DFT results

Formula  Space group  System  lab value  Method  Remark  CBM effective mass [m_e]
ordered Mg₀.₅Zn₀.₅O  Ima2  +2.25% uniaxial deformation along [010], cell otherwise fixed  -  PBEsol  -  0.24
In₄GaAl₂P₇  R3m  [112̄0] axis strained uniaxially by +1.5%  -  PBE  -  0.10
Mo4SSe7  Pm  +1.5% biaxial strain in the (001) plane  -  GFN1-xTB (tight binding)  doubtful: it relaxed to a cell whose proportions differ from the given one's by over 8%  0.95
rhombohedral tetraaluminium tricarbide  R3̄m  -  -  PBE  -  0.35
AlFe₃O₆  R3  -  -  revPBE  doubtful  3.20
Pb₂TiSnO₆  Pmm2  (100)-plane biaxial strain: -1.5%  -  revPBE  -  0.60
Cs₂FI  R3̄m  -  -  revPBE+D3(BJ)  -  0.41
InAlB2N4  Pm  +3% biaxial strain in the (010) plane  -  PBE  -  0.22
ordered Zr₀.₅Ti₀.₅O₂  I4̄m2  (001)-plane biaxial strain: +2%  -  WC  -  0.68
ordered NaTa₀.₅Nb₀.₅S₃  R3  -  -  rSCAN  -  0.54
cubic NaTaO3  Pm-3m  +3% biaxial strain in the (001) plane, other dimensions held  -  PBEsol  doubtful  0.41
Li₆S₂HI  C2  -  -  PBEsol  -  0.45
GeInSbTe₄  -  free-standing 2D crystal, in the unit cell of GeBiSbTe₄  -  PBE  -  0.25
Li₈TiO₆  R3̄  -  -  PBEsol  doubtful  3.68
BiSbSeTe₂  R3m  -  -  r2SCAN+D3(BJ)  -  0.10
CuZn₂ScSe₄  I4̄2m  -  -  LDA  -  0.61
InGa₂N₃  P3m1  (0001)-plane biaxial strain: +3%  -  GLLB-SC  -  0.11
HfPtSe₄  P2/m  -  -  r2SCAN+D3(BJ)  -  0.34
ordered Mg₀.₂₅Cd₀.₅Zn₀.₂₅Se  R3m  -  -  PBEsol  -  0.09
La2YLuO6  Pm  +1.6% biaxial strain in the (100) plane, other dimensions held  -  PBE  -  1.44
titanium(IV) oxide-II  Pbcn  [001] axis strained uniaxially by +0.5%  unstrained TiO2 (anatase, I41/amd): electron mass = 1 m_e (approximate)  GFN1-xTB (tight binding)  doubtful  4.02
YSc₂InN₄  P4mm  -  -  revPBE  -  0.29
Ta2NbVO10  Pm  -2.4% biaxial strain in the (001) plane  -  PBE  doubtful  3.05
LiBiO₂  P4mm  -  -  r2SCAN  -  0.42